crystal & case & theory & remark & result \\
\hline
initially bare Al(111), after adsorbing 4.8 Cl per nm² & 0.83 nm² cell & r²SCAN+rVV10 & a rebuilt layer, which a real surface needn't reach; from a provisional projection & ⟨ICOHP⟩ of intact Al–Al back bonds, before modification, surface Al sites taking up 1 added Cl -1.94 eV; ICOHP_avg,after of retained Al–Al back bonds for surface Al coordinated by 1 added Cl -1.99 eV \\
gaseous Sc(NH2) & name: amidoscandium & ωB97M-V//ωB97X-D3(BJ) & not checked against measurements & vertical electron affinity 0.28 eV; adiabatic electron affinity E$_{ea}$ 0.43 eV \\
silicon & substitutional erbium impurity, charge -1, Er relaxed off the site, no free-carrier scattering, 1e20 defects/cm³ & PBEsol (partly with r²SCAN force constants) + T-matrix and Boltzmann transport & the same calculation in r2SCAN missed its lab check on dopants that give free carriers; from a small supercell, whose images affect the defect strongly; rough, as it relaxed to another structure than r2SCAN's; that move may be an artifact of one k-point; rough, as its distortion may be an artifact of one k-point & mean phonon relaxation rate due to defect scattering at 1 THz 31 ns⁻¹; mean phonon relaxation rate due to defect scattering at 1.5 THz 29 ns⁻¹; mean phonon relaxation rate due to defect scattering at 2 THz 260 ns⁻¹; mean phonon relaxation rate due to defect scattering at 3 THz 240 ns⁻¹; mean phonon relaxation rate due to defect scattering at 4 THz 170 ns⁻¹; mean phonon relaxation rate due to defect scattering at 6 THz 170 ns⁻¹ \\
layered hexagonal AlN doped with 12.5 cat% B, held flat & stress-free, one quasi-random Al42B6N48 cell & r²SCAN+rVV10 & - & average effective coordination number of Al 4.0; d$_{mean}$(Al), bond length 1.898 Å; average effective coordination number of B 2.9; d$_{mean}$(B), bond length 1.544 Å; average effective coordination number of N 3.2; d$_{mean}$(N), bond length 1.792 Å \\
near-interface O vacancy in a-Al$_{2}$O$_{3}$/β-Ga$_{2}$O$_{3}$(-201) & 0.8 Å into the β-Ga2O3 from interface 2, at a site bonded to 3 Ga & HSE06 & one site in one model & total spin moment in charge state 0 0.00 μ_B; R$_{min}$(Ga-Ga) across the vacancy (charge 0) 2.61 Å \\
SiClOCH(CH2N(CH3)2)(CH3) adsorbed on Ni/Si-terminated NiSi(010) (axes b < a < c) & - & rev-vdW-DF2 & some starts fell apart, so it may be short-lived & net Bader charge of the adsorbate -0.24 e; Δφ on adsorption at 1.16 nm² per adsorbate -1.04 eV; harmonic ν$_{max}$ of the adsorbate 3051 cm-1 \\
one Hf atom on free-standing monolayer h-BN with a six-atom hole (one ring) whose 6 rim atoms each carry one H & - & HSE06+rVV10 on r²SCAN+rVV10 geometries & the same calculation in r2SCAN+rVV10 missed its lab check & E$_{TS}$ − E$_{free}$ atom for penetration through the sheet -0.66 eV; energy relative to an adatom on the pristine sheet at the transition state for passing through 0.12 eV \\
unsupported 8-cation-layer (011) slab cleaved from ferroelectric o-HfO$_{2}$ (Pca21) & polar axis c, with 1 × (O replaced by 2 Cl) on each face per 37 Å² cell & r²SCAN+rVV10 & not checked against measurements; it may have no barrier to the lower form; only metastable & mean cation–anion bond length in cation layer 1 (numbered from the positively polarized face) 2.144 Å; mean cation–anion bond length in cation layer 2 (numbered from the positively polarized face) 2.146 Å; mean cation–anion bond length in cation layer 3 (numbered from the positively polarized face) 2.115 Å; mean cation–anion bond length in cation layer 4 (numbered from the positively polarized face) 2.115 Å; mean cation–anion bond length in cation layer 5 (numbered from the positively polarized face) 2.113 Å; mean cation–anion bond length in cation layer 6 (numbered from the positively polarized face) 2.113 Å \\